Simulation summary

We ran DFT-HSE06 on LaAgOS [#67] (constrained to the LaAuOS lattice) and found that its calculated band gap is 2.6 eV. When TaMoIr2 [#119] (constrained to the TaFeIr2 lattice) is calculated with HSE12s, the calculated band gap is 0.0 eV. We ran DFT (LDA) on ordered Ge0.375Si0.625 [#160] (uniaxial strain ∥ [0001]: -0.8%) and found that its calculated band gap is 0.4 eV. We ran vdW-DF-C09 on BaAg2GeSSe3 [#1] (uniaxial strain ∥ [100]: -1%) and found that its calculated band gap is 0.3 eV. When SrSO4 [#141] (constrained to the CaSO4 lattice) is calculated with AM05, the calculated band gap is 6.6 eV. We ran DFT-HSE06 on Mg2CuGaTe4 [I-42m] and found that its calculated band gap is 1.9 eV. When Sr4N2ClI [#166] (constrained to the Ca4N2ClI lattice) is calculated with DFT-HSE06, the calculated band gap is 2.5 eV. We ran HSEsol+SOC on V6GaSb [#200] (constrained to the V6SnSb lattice) and found that its calculated band gap is 0.0 eV. When GeSiO4 [C2221] is calculated with mBJ, the calculated band gap is 7.3 eV. We ran DFT-HSE06 on BaMnSO [P21/m] and found that its calculated band gap is 3.1 eV. When Mg5ZnO6 [P-4m2] is calculated with r2SCAN+D3(BJ), the calculated band gap is 2.8 eV. We ran DFT-r2SCAN on Zr2Bi [#139] and found that its calculated band gap is 0.0 eV. We ran revPBE0 on ordered Al2Se1.5S1.5 [#8] (uniaxial strain ∥ [001]: -1%) and found that its calculated band gap is 3.1 eV. We ran DFT-HSE06 on Cs2H2FBr3 [#42] (constrained to the Cs2H2FCl3 lattice) and found that its calculated band gap is 5.3 eV. We ran r2SCAN+SOC on W2VSi6 [Fmmm] and found that its calculated band gap is 0.0 eV. When In3Al2P2As3 [Imm2] is calculated with DFT-r2SCAN, the calculated band gap is 1.2 eV.